Calculated properties

formula & symmetry & case & expt. & functional & remark & result \\
\hline
ZrS2 & - & vanadium atom occupying a Zr lattice site in a sheet, 25% V & - & LDA+U & - & E_vac − EF 6.28 eV \\
Au4In3Sn2Sb & P3m1 & neutral Sn vacancy (4-fold site), 30-atom cell, from the pure elements & - & PET-OMAD-S (machine-learned potential) & - & formation energy E_f 1.00 eV \\
Sc3Mn2CuPb3 & Amm2 & - & - & PET-OMat-S (machine-learned potential) & doubtful: the cell and its end members may not have kept one structure & ScCuPb–ScMnPb mixing energy (P-62m endmembers as reference) 8.146 meV/atom \\
SrMg2Sn2 & No. 129 & (100) slab, 9.5 Å film & - & DFT-r2SCAN & - & density of states N(E) averaged over approximately EF ± 0.2 eV 0.203 states/eV per atom \\
ScHfTi2Sb2 & I4mm & (100) surface, 9.9 Å film & - & DFT-r2SCAN & - & average nearest-neighbor distance 2.828 Å; film thickness t from the outermost nuclear positions 8.264 Å; minimum distance between any two atoms 2.737 Å \\
TaVMn2Ir2Al2 & No. 115 & neutral Ir antisite on the vanadium site (Ir_V), 32-atom cell & - & DFT-HSE06 & - & density of states N(E) averaged over approximately EF ± 0.4 eV 0.024 states/eV per atom \\
BaLa2Zn3 & P4/mmm & neutral Zn vacancy (14-fold site), 24-atom cell, from the pure elements & - & WC & doubtful: it includes the strain energy of another functional's geometry & formation energy E_f 1.40 eV \\
Sr4Ag & Fmmm & - & - & DFT-PBEsol & - & bulk elastic modulus 17 GPa \\
LaPdHg & No. 157 & Zn atom occupying a Pd lattice site (Zn_Pd) (next to 6 Hg and 3 La), 1 in 9 & - & DFT-PBEsol & - & density of states N(E) averaged over approximately EF ± 0.4 eV 0.664 states/eV per atom \\
AuAlS2 & No. 15 & (001) slab, 14.6 Å film & - & rev-vdW-DF2 & doubtful: it includes the strain energy of another functional's geometry & surface formation energy 0.52 J/m^2 \\
BaPdInGa & No. 160 & (11-20) slab, 4.5 Å film & - & rMS-RPBEl & doubtful: it includes the strain energy of another functional's geometry & surface formation energy 0.61 J/m^2 \\
ZrRu & Cmcm & - & - & BLYP & - & density of states N(E) averaged over approximately EF ± 0.4 eV 0.665 states/eV per atom \\
ordered Si0.5Sn0.5 & No. 199 & (110) slab, 10.1 Å film, hydrogen-capped & - & DFT-HSE06 & - & E_vac − E_VBM 4.67 eV \\
BaCaCdSb2 & No. 36 & Hg atom occupying a Cd lattice site (Hg_Cd), 1 in 6 & - & optB88-vdW & doubtful: it includes the strain energy of another functional's geometry & substitution energy E_sub 0.14 eV \\
CaSnSeS & I-4m2 & - & - & MS2 & doubtful: it includes the strain energy of another functional's geometry & CaSnS2–CaSnSe2 mixing energy (P4/mmm endmembers as reference) 8.439 meV/atom \\
Ti5Ge3 & No. 193 & Nb atom occupying a Ti lattice site (Nb_Ti) (8-fold site), 1 in 20 & - & DFT-r2SCAN & - & a-axis length 7.560 Å; lattice constant c 5.207 Å; average distance from the impurity site to the 8 nearest atoms 2.680 Å; volume change per atom 0.529 % \\
BaCa2Br6 & No. 162 & (11-20) slab, 14.7 Å film & - & r2SCAN+D3(BJ)+SOC & - & electron affinity (EA) 2.21 eV \\
BaAg2BSe4 & No. 121 & - & - & SevenNet-0 (machine-learned potential) & without LO-TO splitting & maximum zone-center phonon frequency (no LO-TO splitting) 467 1/cm \\
AlAsSe3 & No. 12 & neutral Se vacancy defect (Vac_Se) (next to 2 Al and 1 As), 30-atom cell, from the pure elements & - & rVV10 & - & formation energy E_f 1.68 eV \\
Co5Ni2 & No. 12 & (001) slab, 16.2 Å film & - & DFT-r2SCAN & - & E_vac − EF 4.23 eV \\
NiBiAsO5 & No. 2 & Co atom occupying a Ni lattice site (Co_Ni), 1 in 4 & - & DFT-HSE06 & - & calculated largest spacing between adjacent energy levels near the Fermi level 3.972 eV; calculated E_gap (HOMO-LUMO) 3.972 eV; total spin moment ms of the cell 9 Bohr magnetons; largest local magnetic moment (spin contribution) 2.693 Bohr magnetons \\
Cs2PdSeTe & No. 44 & neutral Pd antisite on the Te site (Pd_Te), 35-atom cell, from the pure elements & - & optB88-vdW & doubtful: it includes the strain energy of another functional's geometry & formation energy E_f 2.14 eV \\
PtNi3 & No. 166 & - & Ni0.75Pt0.25 (alloy): saturation moment per atom 0.44 μB & DFT-r2SCAN & - & net magnetization 0.65 μB/atom \\
Ca2MgPt4Al3 & No. 115 & Li atom occupying a Mg lattice site (Li_Mg), 1 in 4 & - & rMS-RPBEl & - & density of states N(E) averaged over approximately EF ± 0.4 eV 0.402 states/eV per atom \\
Nb3VTe8 & R-3m & sheet, 1 layer & - & rVV10 & not the ground state & density of states N(E) averaged over approximately EF ± 0.2 eV 0.501 states/eV per atom; spin polarization around the Fermi energy 5.73 %; largest local magnetic moment (spin contribution) 1.745 Bohr magnetons \\
La6GaSb2 & No. 189 & (10-10) slab, 14.7 Å film & - & DFT-HSE06 & - & density of states N(E) averaged over approximately EF ± 0.2 eV 1.068 states/eV per atom \\
CsO3Br & No. 160 & - & - & DFT-HSE06 & - & calculated minimum direct band gap 5.928 eV \\
Ta3Nb5Co8 & Cm & - & - & r2SCAN+rVV10 & doubtful: it includes the strain energy of another functional's geometry & formation energy from the elements -0.09 eV/atom \\
TaCoNi2 & - & film with its surfaces parallel to the (100) planes, about 7 Å thick & - & DFT-r2SCAN & - & density of states N(E) averaged over approximately EF ± 0.2 eV 1.029 states/eV per atom \\
V2Al3 & No. 213 & - & - & DFT-PBEsol & - & volume per atom 14.7 Å³ per atom \\
Ta2VO6 & No. 162 & neutral O vacancy defect (Va_O), 27-atom cell, from the pure elements & - & r2SCAN+rVV10 & doubtful: it includes the strain energy of another functional's geometry & formation energy E_f 6.65 eV \\
HfK2O6Ta & Fm-3m & rubidium on the potassium site, site fraction 1/8 & - & DFT-PBEsol & - & density of states N(E) averaged over approximately EF ± 0.4 eV 0.500 states/eV per atom \\